DFT results

1. Ba3OS2 (C2/c): DFT-HSE06 computed least direct gap 3.87 eV, computed band gap with spin-orbit coupling 3.85 eV
2. C6H14F4N2O2Zr (P-1): DFT-HSE06 computed least direct gap 6.15 eV, computed band gap with spin-orbit coupling 6.12 eV
3. AuPClF3 (Pnma): DFT-HSE06 computed least direct gap 4.56 eV, computed band gap with spin-orbit coupling 4.07 eV, computed least direct gap with spin-orbit coupling 4.30 eV
4. Fr2Tl3F5 (C2/m): DFT-HSE06 computed least direct gap 3.69 eV, computed band gap with spin-orbit coupling 3.53 eV, computed least direct gap with spin-orbit coupling 3.53 eV
5. RbTi2Br6 (C2/m): DFT-HSE06 computed least direct gap 0.82 eV
6. KNaScF5 (C2/c): DFT-HSE06 computed least direct gap 8.78 eV, computed band gap with spin-orbit coupling 8.77 eV
7. NaTlUBr6 (P-31c): DFT-HSE06 computed least direct gap 2.90 eV
8. PbSe3 (Pnma): DFT-HSE06 computed least direct gap 0.53 eV, computed band gap with spin-orbit coupling 0.22 eV, computed least direct gap with spin-orbit coupling 0.31 eV
9. La3Si2O8Cl (C2/c): DFT-HSE06 computed least direct gap 6.92 eV, computed band gap with spin-orbit coupling 6.83 eV
10. CeNdH2Br4 (P-6m2): DFT-HSE06 (remark: 4f levels left out) computed least direct gap 4.09 eV
11. CaNiSnO(PO4)2 (Pnma): DFT-HSE06 computed least direct gap 4.52 eV, computed band gap with spin-orbit coupling 4.51 eV
12. Hg3CrO2F6 (C2/m): DFT-HSE06 computed least direct gap 2.52 eV, computed band gap with spin-orbit coupling 2.47 eV